formula & space group & system & functional & result & measured \\
\hline
Pb₂CoGe₂O₇ & P-42₁m & - & PBE+U & lattice constant a 8.333 Å; lattice constant c 5.485 Å & - \\
alpha-GeTe & R3m & - & PBEsol & lattice constant a 4.163 Å; lattice constant c 10.48 Å; density 6.338 g/cm³; mean distance to the nearest neighbour 2.829 Å; shortest distance from Te to its first shell of neighbours 2.829 Å; longest distance from Te to its first shell of neighbours 3.129 Å & a = 4.19, c = 10.6 Å (rhombohedrally distorted NaCl type), density = 6.29 g/cm³ (rhombohedral, low-temperature, x-ray density) \\
SnZnO₂ & P4mm & - & PBE+D3(BJ) & lattice constant a 3.888 Å; lattice constant c 4.440 Å; density 5.347 g/cm³; mean distance to the nearest neighbour 2.075 Å & - \\
TaNbN₂ & P2/m & pressurized to 12 GPa & LDA & lattice constant a 5.295 Å; lattice constant b 3.051 Å; lattice constant c 7.463 Å; density 12.47 g/cm³; mean distance to the nearest neighbour 2.134 Å; shortest distance from Nb to its first shell of neighbours 2.156 Å & - \\
HfReS₃Se & P3m1 & - & PBE+D3(BJ) & lattice constant a 3.397 Å; lattice constant c 11.97 Å; density 7.493 g/cm³; mean distance to the nearest neighbour 2.486 Å; shortest distance from Hf to its first shell of neighbours 2.505 Å; longest distance from Hf to its first shell of neighbours 2.646 Å & - \\
InGaAs₂ & Cm & -2.4% [100] uniaxial strain & PBE & lattice constant a 21.44 Å; lattice constant b 4.262 Å; lattice constant c 7.296 Å; density 5.265 g/cm³; mean distance to the nearest neighbour 2.524 Å; shortest distance from As to its first shell of neighbours 2.453 Å & - \\
ZrTiNb2N4 & R3m & +1% biaxial strain in the (0001) plane & r²SCAN & lattice constant a 3.156 Å; lattice constant c 30.27 Å; density 7.267 g/cm³; mean distance to the nearest neighbour 2.197 Å; shortest distance from Zr to its first shell of neighbours 2.247 Å; longest distance from Zr to its first shell of neighbours 2.268 Å & - \\
RuCo3GeSi3 & R3 & +1.5% biaxial strain in the (0001) plane & PBEsol & lattice constant a 6.449 Å; lattice constant c 7.835 Å; density 7.676 g/cm³; mean distance to the nearest neighbour 2.328 Å; shortest distance from Si to its first shell of neighbours 2.315 Å; longest distance from Si to its first shell of neighbours 2.897 Å & - \\
Fe₆GaAs & P-6m2 & ISPIN = 1 & PBE & lattice constant a 5.071 Å; lattice constant c 4.018 Å; density 8.904 g/cm³; mean distance to the nearest neighbour 2.483 Å & - \\
TiTaSi₂ & R-3m & +1% biaxial strain parallel to (0001) & PBE & lattice constant a 3.638 Å; lattice constant c 17.62 Å; density 7.028 g/cm³; mean distance to the nearest neighbour 2.554 Å; shortest distance from Ta to its first shell of neighbours 2.582 Å; longest distance from Ta to its first shell of neighbours 2.582 Å & - \\
W₂MoS₅Se & - & two-dimensional crystal & PBEsol & lattice constant a 5.480 Å; lattice constant b 9.493 Å; mean distance to the nearest neighbour 2.408 Å; height between the outermost atoms 3.287 Å; shortest distance from S to its first shell of neighbours 2.392 Å; longest distance from S to its first shell of neighbours 2.401 Å & - \\
Ta₂SnPbS₄ & P-6m2 & - & PBEsol & lattice constant a 3.305 Å; lattice constant c 35.22 Å; density 8.133 g/cm³; mean distance to the nearest neighbour 2.556 Å & - \\